tetragonal MgScSi2 (P4/mmm, No. 123) / HSE / DOS near EF (about ±0.2 eV): 0.413 states/eV per atom / Fermi velocity averaged over the Fermi surface: 6.819 10⁵ m/s / modulus of rigidity (Hill average): 37.04 GPa / polycrystalline Young's modulus (Hill): 96.93 GPa / elastic constant C11: 105.6 GPa / elastic constant C12: 71.11 GPa